DFT results

monoclinic Sr3S2I2 (space group C2/m); r²SCAN+rVV10; energy above hull (E_hull): 64 meV per atom; crystal binding energy relative to isolated atoms: 4.32 eV atom⁻¹; mass density: 3.89 g/cc; SOC-corrected formation energy: -2.183 eV atom⁻¹